First-principles data

## ZrGe2N4 (space group R-3m)
r2SCAN results
density: 5.38 g/cm³
energy above competing phases: 114 meV/atom
cohesive energy: 5.26 eV/atom

## NiN2O2F4 (space group Pnnm)
r²SCAN+rVV10 results
volume: 11.3 Å³ per atom